Formula  Case  Functional  Remark  Energy of the segregated solute minus that of the solute on a substitutional site in bulk Cu [eV]
Al segregant at the Σ11 (332)[1-10] STGB in fcc Cu  segregation site: most open Cu, boundary area per solute atom = 1.20 nm²  r2SCAN  this method missed its lab check  -0.12